DFT results

When BaO6SnZr2 in P4/mmm (at the lattice parameters of PbSnZr2O6) is calculated with HSE06@PBE, the computed minimum vertical band gap is 4.295 eV.
When CsInCl4 in P42/nmc is calculated with PBEsol, the electron band mass is 0.60 m_0.